According to vdW-DF3-opt1, ScClIBr in C2 (remark: doubtful) has an effective mass of electrons of 1.43 m0.
At the PBEsol level, Sr₂TlInBr₆ in R3 shows an effective mass of electrons of 1.12 m0.